DFT results

beta-trisilicon tetranitride [P6_3/m], nitrogen vacancy next to titanium at the silicon position, charge -2, spin 1/2, on the N site with 3 Si at a mean 1.74 Å, about Cs symmetry, nucleus: N with 2 Si at 1.67 Å and 1 Ti at 2.01 Å, 2.01 Å from the atom with the most spin, mean of 2 alike by DD-PBE0 on HSE06 geometries → isotropic ¹⁴N hyperfine coupling a -2.92 MHz, axial ¹⁴N hyperfine coupling b (A∥ = a + 2b) -0.36 MHz, quadrupole coupling eQVzz/h of ¹⁴N 1.34 MHz, net spin on the atom (in its Voronoi cell) 0.008 electrons
sinoite (disilicon dinitride oxide), tin at the silicon position, charge -1, spin 1/2, about C1 symmetry, nucleus: N with 2 Si at 1.66 Å and 1 Sn at 2.07 Å, 2.07 Å from the atom with the most spin by r2SCAN on HSE06 geometries (remark: this charge is never the stable one; in a test radical the isotropic part was over 25% off the all-electron value) → isotropic ¹⁴N hyperfine coupling a 57.0 MHz, axial ¹⁴N hyperfine coupling b (A∥ = a + 2b) 7.73 MHz